DFT results

## trigonal MoS3TaTe (P3m1)
r²SCAN+D3(BJ) results
density of states N(E) averaged over approximately EF ± 0.2 eV: 0.256 states/eV per atom
spin polarisation near the Fermi level: -39.76 %
highest spin magnetic moment among all atomic sites: 0.362 μB

## tetragonal ordered Ge0.25Si0.75C (P-4m2), +1.5% uniaxial strain along [001]
GFN1-xTB (tight binding) results
volume: 12 Å³ per atom

## orthorhombic CGe3Pb4 (Amm2)
PET-OMAD-S (machine-learned potential) results
minimum optical phonon frequency ω_min at the Γ point (imaginary modes negative): 30.36 cm^-1

## hexagonal Ba2Cl6Sr (P-62m)
r2SCAN results
lattice constant a: 8.041 Å
unit cell dimension c: 4.486 Å
density ρ: 3.801 g/cm3
⟨dNN⟩: 3.109 Å

## monoclinic LuSe2 (C2/m)
PBEsol results
theoretical lowest direct bandgap: 1.379 eV

## tetragonal GeMgSe4Zn (I-4)
r2SCAN results
static relative permittivity: 9

## Cs2KAt3 (P-3m1)
r²SCAN+SOC results
hole effective mass mh* harmonically averaged over directions: 0.786 m0

## trigonal HfNTa (P3m1)
LDA results
density of states N(E) averaged over approximately EF ± 0.2 eV: 0.229 states/eV per atom
average Fermi velocity: 4.497 10⁵ m/s